Simulation summary

Calculations on an In atom (bonded to 5 O; to 6 O without the defect; 2.32 Å from the defect) at an O vacancy holding one H (charge +1; as H on metal; the missing O was bonded to 1 In and 3 Zn; nearest metals Zn at 1.9 Å, Zn at 2.0 Å, In at 2.3 Å, Zn at 2.4 Å and Zn at 3.1 Å) in amorphous In-Zn oxide (In:Zn = 1:3) with r²SCAN (remark: not checked against measurements; a learned potential made the glass; without the cell's charged background, about 0.2 eV higher per unit of positive charge; with the core hole its sign may differ) yield an initial-state indium 1s core-electron binding energy minus its mean value in the film without defects of 0.26 eV and an In 1s binding energy shift without final-state effects, relative to the same atom in the absence of the defect of 0.37 eV.
With r²SCAN, we obtain for an In atom (bonded to 4 O; to 6 O without the defect; 2.31 Å from the defect) at an O vacancy holding one H (charge -1; as H on metal; the missing O was bonded to 3 In and 1 Ga; nearest metals Zn at 1.4 Å, In at 1.8 Å, In at 2.3 Å, Ga at 3.0 Å and Ga at 3.5 Å) in amorphous InGaZnO4 of low density (5.53 g/cm³) (remark: not checked against measurements; a learned potential made the glass; metals trap two of the electrons, and in HSE06 such forms are almost never as stable as charge +1; includes a lasting rearrangement of the glass; without the cell's charged background, about 0.2 eV higher per unit of positive charge; with the core hole its sign may differ) an initial-state indium 1s core-electron binding energy minus its mean value in the film without defects of 0.50 eV and an In 1s binding energy shift without final-state effects, relative to the same atom in the absence of the defect of 0.53 eV.
With r²SCAN, we obtain for an In atom (bonded to 6 O; 2.96 Å from the defect) at interstitial H (charge -1; as a hydroxyl; nearest metals Zn at 2.6 Å, In at 2.6 Å, Zn at 3.0 Å, In at 3.0 Å and In at 3.2 Å) in amorphous In-Ga-Zn oxide (In:Ga:Zn = 5:1:3) (remark: not checked against measurements; a learned potential made the glass; it may ionize in a larger cell; metals trap two of the electrons, and in HSE06 such forms are almost never as stable as charge +1; includes a lasting rearrangement of the glass; without the cell's charged background, about 0.2 eV higher per unit of positive charge; with the core hole its sign may differ) an initial-state indium 1s core-electron binding energy minus its mean value in the film without defects of -0.16 eV and an In 1s binding energy shift without final-state effects, relative to the same atom in the absence of the defect of 0.20 eV.
Calculations on an In atom (neighbours O at 2.12, 2.14, 2.15, 2.18 and 2.18 Å; nearest metal In at 3.18 Å; 2.69 Å from the defect) at interstitial H (charge +1; as a hydroxyl; nearest metals In at 2.7 Å, In at 2.7 Å, In at 2.8 Å, In at 3.1 Å and In at 3.3 Å) in amorphous-phase In2O3 with r²SCAN (remark: not checked against measurements; a learned potential made the glass; includes a lasting rearrangement of the glass; without the cell's charged background, about 0.2 eV higher per unit of positive charge; with the core hole its sign may differ) yield an initial-state indium 1s core-electron binding energy minus its mean value in the film without defects of 0.59 eV and an In 1s binding energy shift without final-state effects, relative to the same atom in the absence of the defect of 0.20 eV.